r²SCAN+rVV10 run on LiPd(10-10)/TaRuSb(110) finished: shortest distance across = 2.51 Å, interface dipole = 0.15 eV
r²SCAN+rVV10 run on Au(111)/PbO(100) finished: shortest distance across = 2.91 Å, interface dipole = 1.33 eV
r²SCAN+rVV10 run on W₅Si₃(100)/BiGaO₃(100) finished: shortest distance across = 1.85 Å, interface dipole = 0.58 eV
r²SCAN+rVV10 run on ZrSi₂(001)/TiO₂(112) [I4₁/amd] finished: shortest distance across = 1.69 Å, interface dipole = -0.86 eV